r2SCAN predicts that a RhLi₄H₅(310) slab in I4/m, tetragonal has a vacuum work function of 2.84 eV. r²SCAN+rVV10 predicts that the (0001) surface of Rb9Sc8O16 in P-6m2 has a vacuum work function of 3.48 eV.